First-principles data

| formula | space group | theory | remark | ΔH_f [eV/atom] |
|---|---|---|---|---|
| AlRuHf4C2 | #187 | PET-OMat-S (machine-learned potential) | - | -0.65 |
| Ni2PtCoRu2 | #99 | PET-OMat-S (machine-learned potential) | - | 0.08 |
| Ga6AuAg2Ni3Pd3 | #146 | LDA | doubtful: it includes the strain energy of another functional's geometry | -0.32 |
| Sn4Rh4La3 | #71 | PET-OMAD-S (machine-learned potential) | doubtful: it relaxed to a cell whose proportions differ from the given one's by over 8% | -0.76 |